First-principles data

Crystal	Symmetry	Case	Theory	Remark	Isotropic ¹¹⁹Sn hyperfine coupling constant A_iso [MHz]	Anisotropic ¹¹⁹Sn hyperfine coupling constant b (A∥ = a + 2b) [MHz]
monoclinic IGZO	No. 10	Sn–vacancy complex (Sn(In)–Va(In)), Ga and Zn ordered in rows, charge -1, spin 1/2, on the In site with 6 O at a mean 2.19 Å and the In site with 6 O at a mean 2.19 Å, about C1 symmetry, nucleus: Sn with 6 O at 1.98 to 2.19 Å, part of the defect, 5.31 Å from the atom with the most spin	r2SCAN on HSE06 geometries	the isotropic part lacks core polarization	2.72	-0.20
tetragonal rutile stannic oxide	-	N replacing O, charge +1, spin 1, about Cs symmetry, nucleus: Sn with 5 O at 2.00 to 2.07 Å and 1 N at 2.16 Å, 2.16 Å from the atom with the most spin	PBEsol on HSE06 geometries	this charge is never the stable one; the isotropic part lacks core polarization	206	2.00